Calculated properties

the gas-phase reaction CH3I → CH3 + I was studied in ωB97M(2)//PBE0-D3(BJ), where its bond dissociation enthalpy at 298 K equals 235.6 kJ/mol.